First-principles data

rhombohedral CaSnI (R-3m, No. 166)
functional: r²SCAN+rVV10 shifted to the HSE06 gap
refractive index at long wavelengths: 2.99
electronic permittivity: 8.96
refractive index at 589 nm: 3.86
birefringence at long wavelengths: 0.441
birefringence at 589 nm: 1.068
onset of direct absorption at 1 per μm: 1.61 eV

monoclinic K2Sr2UO6 (C2/m, No. 12)
functional: r²SCAN shifted to the HSE06 gap+SOC
refractive index at long wavelengths: 1.74
electronic permittivity: 3.04
refractive index at 589 nm: 1.77
birefringence at long wavelengths: 0.085
birefringence at 589 nm: 0.093
Abbe number: 35

monoclinic CaSO3 (P2_1/c, No. 14)
functional: r²SCAN shifted to the HSE06 gap
refractive index at long wavelengths: 1.74
electronic permittivity: 3.04
refractive index at 589 nm: 1.76
birefringence at long wavelengths: 0.109
birefringence at 589 nm: 0.114
Abbe number: 54

KNaHfBr6 (P-31c)
functional: r²SCAN+rVV10 shifted to the HSE06 gap
refractive index at long wavelengths: 1.80
electronic permittivity: 3.25
refractive index at 589 nm: 1.85
birefringence at long wavelengths: 0.001
birefringence at 589 nm: 0.003
Abbe number: 23

orthorhombic RbK2Br3 (Immm, No. 71)
functional: r²SCAN+rVV10 shifted to the HSE06 gap
refractive index at long wavelengths: 1.61
electronic permittivity: 2.58
refractive index at 589 nm: 1.63
birefringence at long wavelengths: 0.001
birefringence at 589 nm: 0.001
Abbe number: 39

triclinic C4H5N3O5 (P-1, No. 2)
functional: r²SCAN+rVV10 shifted to the HSE06 gap
refractive index at long wavelengths: 1.79
electronic permittivity: 3.19
refractive index at 589 nm: 1.85
birefringence at long wavelengths: 0.562
birefringence at 589 nm: 0.670
Abbe number: 15

Hf2Pt2AlBi (I-42d)
functional: r²SCAN shifted to the HSE06 gap
refractive index at long wavelengths: 4.05
electronic permittivity: 16.4
refractive index at 589 nm: 5.37
birefringence at long wavelengths: 0.019
birefringence at 589 nm: 0.227
onset of direct absorption at 1 per μm: 1.62 eV

monoclinic BaBO2(OH) (P2_1/c, No. 14)
functional: r²SCAN shifted to the HSE06 gap
refractive index at long wavelengths: 1.63
electronic permittivity: 2.66
refractive index at 589 nm: 1.65
birefringence at long wavelengths: 0.058
birefringence at 589 nm: 0.060
Abbe number: 63

trigonal Na2Zr(OH)6 (P-3, No. 147)
functional: r²SCAN+rVV10 shifted to the HSE06 gap
refractive index at long wavelengths: 1.62
electronic permittivity: 2.62
refractive index at 589 nm: 1.64
birefringence at long wavelengths: 0.027
birefringence at 589 nm: 0.027
Abbe number: 51

tetragonal Na2SrThF8 (I-4m2, No. 119)
functional: r²SCAN shifted to the HSE06 gap
refractive index at long wavelengths: 1.46
electronic permittivity: 2.14
refractive index at 589 nm: 1.47
birefringence at long wavelengths: 0.005
birefringence at 589 nm: 0.005
Abbe number: 93

triclinic C12H16N6NiO2S2 (P-1, No. 2)
functional: r²SCAN+rVV10 shifted to the HSE06 gap
refractive index at long wavelengths: 1.79
electronic permittivity: 3.20
refractive index at 589 nm: 1.84
birefringence at long wavelengths: 0.218
birefringence at 589 nm: 0.239
Abbe number: 21

orthorhombic RaPb4S5 (Immm, No. 71)
functional: r²SCAN+rVV10 shifted to the HSE06 gap
refractive index at long wavelengths: 3.19
electronic permittivity: 10.2
refractive index at 589 nm: 3.87
birefringence at long wavelengths: 0.102
birefringence at 589 nm: 0.267
onset of direct absorption at 1 per μm: 1.75 eV

monoclinic Rb2SiO3 (P2_1/c, No. 14)
functional: r²SCAN shifted to the HSE06 gap
refractive index at long wavelengths: 1.57
electronic permittivity: 2.45
refractive index at 589 nm: 1.58
birefringence at long wavelengths: 0.009
birefringence at 589 nm: 0.009
Abbe number: 62

tetragonal BaCoCm2S5 (I4/mcm, No. 140)
functional: r²SCAN shifted to the HSE06 gap
refractive index at long wavelengths: 2.59
electronic permittivity: 6.71
refractive index at 589 nm: 2.88
birefringence at long wavelengths: 0.058
birefringence at 589 nm: 0.242
onset of direct absorption at 1 per μm: 2.26 eV

tetragonal NaYW2O8 (I-4, No. 82)
functional: r²SCAN shifted to the HSE06 gap
refractive index at long wavelengths: 2.01
electronic permittivity: 4.04
refractive index at 589 nm: 2.05
birefringence at long wavelengths: 0.049
birefringence at 589 nm: 0.053
Abbe number: 36

monoclinic Cs2Ag2CaBr6 (C2/m, No. 12)
functional: r²SCAN+rVV10 shifted to the HSE06 gap
refractive index at long wavelengths: 1.80
electronic permittivity: 3.25
refractive index at 589 nm: 1.84
birefringence at long wavelengths: 0.068
birefringence at 589 nm: 0.076
Abbe number: 27

Ba3Ir2NbO9 (P63/mmc)
functional: r²SCAN shifted to the HSE06 gap
refractive index at long wavelengths: 2.62
electronic permittivity: 6.89
refractive index at 589 nm: 2.65
birefringence at long wavelengths: 0.482
birefringence at 589 nm: 0.764
onset of direct absorption at 1 per μm: 1.27 eV

monoclinic Ac2CrO6 (C2/c, No. 15)
functional: r²SCAN shifted to the HSE06 gap
refractive index at long wavelengths: 2.14
electronic permittivity: 4.56
refractive index at 589 nm: 2.23
birefringence at long wavelengths: 0.036
birefringence at 589 nm: 0.051
Abbe number: 14

tetragonal Mg3Hg2Se5 (I-4m2, No. 119)
functional: r²SCAN+rVV10 shifted to the HSE06 gap
refractive index at long wavelengths: 2.48
electronic permittivity: 6.16
refractive index at 589 nm: 2.67
birefringence at long wavelengths: 0.034
birefringence at 589 nm: 0.128
onset of direct absorption at 1 per μm: 1.47 eV

triclinic Tb2Au5F21 (P-1, No. 2)
functional: r²SCAN shifted to the HSE06 gap
refractive index at long wavelengths: 1.66
electronic permittivity: 2.77
refractive index at 589 nm: 1.69
birefringence at long wavelengths: 0.072
birefringence at 589 nm: 0.078
Abbe number: 38

monoclinic Ba3Sc2(PO4)4 (P2_1/c, No. 14)
functional: r²SCAN shifted to the HSE06 gap
refractive index at long wavelengths: 1.69
electronic permittivity: 2.86
refractive index at 589 nm: 1.71
birefringence at long wavelengths: 0.020
birefringence at 589 nm: 0.021
Abbe number: 62

trigonal SrPdTeO6 (P312, No. 149)
functional: r²SCAN shifted to the HSE06 gap
refractive index at long wavelengths: 2.10
electronic permittivity: 4.40
refractive index at 589 nm: 2.19
birefringence at long wavelengths: 0.209
birefringence at 589 nm: 0.256
Abbe number: 15

orthorhombic Rb2Pt3S4 (Fmmm, No. 69)
functional: r²SCAN+rVV10 shifted to the HSE06 gap
refractive index at long wavelengths: 2.50
electronic permittivity: 6.27
refractive index at 589 nm: 2.72
birefringence at long wavelengths: 0.133
birefringence at 589 nm: 0.074
onset of direct absorption at 1 per μm: 2.57 eV

monoclinic LaMoO4F (C2/m, No. 12)
functional: r²SCAN shifted to the HSE06 gap
refractive index at long wavelengths: 1.81
electronic permittivity: 3.26
refractive index at 589 nm: 1.84
birefringence at long wavelengths: 0.077
birefringence at 589 nm: 0.083
Abbe number: 32

Er2Co(SO4)2(TeO3)2 (P-1)
functional: r²SCAN+U shifted to the HSE06 gap
refractive index at long wavelengths: 1.82
electronic permittivity: 3.31
refractive index at 589 nm: 1.85
birefringence at long wavelengths: 0.084
birefringence at 589 nm: 0.093
Abbe number: 44

Na2Pb3Cl8 (C2/m)
functional: r²SCAN shifted to the HSE06 gap+SOC
refractive index at long wavelengths: 1.93
electronic permittivity: 3.73
refractive index at 589 nm: 2.00
birefringence at long wavelengths: 0.018
birefringence at 589 nm: 0.021
Abbe number: 18

orthorhombic Ba2Co3N2 (Cmce, No. 64)
functional: r²SCAN shifted to the HSE06 gap
refractive index at long wavelengths: 4.92
electronic permittivity: 24.2
refractive index at 589 nm: 2.59
birefringence at long wavelengths: 2.550
birefringence at 589 nm: 0.628
onset of direct absorption at 1 per μm: 0.19 eV

CdBeTe2 (P-4m2)
functional: r²SCAN shifted to the HSE06 gap+SOC
refractive index at long wavelengths: 2.68
electronic permittivity: 7.16
refractive index at 589 nm: 2.94
birefringence at long wavelengths: 0.072
birefringence at 589 nm: 0.056
onset of direct absorption at 1 per μm: 2.40 eV

trigonal TlTbCdCl6 (P-31c, No. 163)
functional: r²SCAN+rVV10 shifted to the HSE06 gap
refractive index at long wavelengths: 1.81
electronic permittivity: 3.26
refractive index at 589 nm: 1.84
birefringence at long wavelengths: 0.008
birefringence at 589 nm: 0.009
Abbe number: 30

tetragonal GdLuCu2O2Te2 (P4mm, No. 99)
functional: r²SCAN shifted to the HSE06 gap
refractive index at long wavelengths: 2.84
electronic permittivity: 8.09
refractive index at 589 nm: 3.17
birefringence at long wavelengths: 0.023
birefringence at 589 nm: 0.092
onset of direct absorption at 1 per μm: 2.28 eV

trigonal K3At2Cl (P-3m1, No. 164)
functional: r²SCAN shifted to the HSE06 gap+SOC
refractive index at long wavelengths: 1.78
electronic permittivity: 3.17
refractive index at 589 nm: 1.84
birefringence at long wavelengths: 0.009
birefringence at 589 nm: 0.008
Abbe number: 17

rhombohedral KZn4P3 (R-3m, No. 166)
functional: r²SCAN shifted to the HSE06 gap
refractive index at long wavelengths: 3.02
electronic permittivity: 9.12
refractive index at 589 nm: 3.57
birefringence at long wavelengths: 0.161
birefringence at 589 nm: 0.326
onset of direct absorption at 1 per μm: 2.21 eV